* Ga3MnBa (space group Pm-3m): SCAN largest atom-resolved magnetic moment 2.26 Bohr magnetons, spontaneous magnetization 0.00 T, absolute spin polarisation at the Fermi level 0.00 %, magnetic energy difference ΔE = E_other − E_FM (lowest-energy other order) -230 meV per magnetic atom